DFT results

Al2InGa3N3As3 [P31m], on the lattice of Al2InGa3N3P3 / r2SCAN / mean distance to the nearest neighbour: 2.067 Å / mean distance from the As site to its 4 nearest neighbours: 2.341 Å
Pb3VN3 [Cmcm], on the lattice of Ca3VN3 / PBEsol / mean distance to the nearest neighbour: 2.036 Å / mean distance from the Pb site to its 5 nearest neighbours: 2.603 Å
SnSi3O8 [C2], -3.6% biaxial strain in the (001) plane, other dimensions held / PBEsol / mean distance to the nearest neighbour: 1.653 Å / shortest distance from Sn to its first shell of neighbours: 1.943 Å / longest distance from Sn to its first shell of neighbours: 1.955 Å
PbSrTiZrO6 [F-43m], on the lattice of BaSrTiZrO6 / PBEsol / mean distance to the nearest neighbour: 2.156 Å / mean distance from the Pb site to its 12 nearest neighbours: 2.864 Å
LuYAl2O6 [Imm2], on the lattice of LaYAl2O6 / PBE / mean distance to the nearest neighbour: 2.003 Å / mean distance from the Lu site to its 12 nearest neighbours: 2.694 Å
ordered Sn0.5Ge0.25Si0.25O2 [C2], -1.5% biaxial strain in the (001) plane, other dimensions held / PBEsol / mean distance to the nearest neighbour: 1.742 Å / shortest distance from Si to its first shell of neighbours: 1.639 Å / longest distance from Si to its first shell of neighbours: 1.641 Å
ordered Sn0.25Si0.25Ge0.5 [P-4m2], +3.6% uniaxial strain along [001], other dimensions held / PBE / mean distance to the nearest neighbour: 2.564 Å / shortest distance from Sn to its first shell of neighbours: 2.670 Å / longest distance from Sn to its first shell of neighbours: 2.684 Å
YAlO3 [R3m], on the lattice of ScAlO3 / r2SCAN / mean distance to the nearest neighbour: 1.945 Å / mean distance from the Y site to its 3 nearest neighbours: 2.414 Å